Q: What does DFT (r2SCAN) give for Mn2Rh2O7 (space group Fd-3m, #227)?
A: The avg. spin mag. moment per Mn (own + induced) is 2.99 μ_B.

Task: estimate the hybrid DFT (HSE06) result for LiSbBr4 (space group P2/m, #10).
Answer: calculated band-gap energy 2.42 eV